Si-decorated Σ13(431)/[-111] STGB in bcc-Mo, with 0.99 solute atoms per square nanometre / r²SCAN (remark: this method missed its lab check) / segregation energy from its most stable site in bulk Mo (negative if bound) (most stable site) -0.77 eV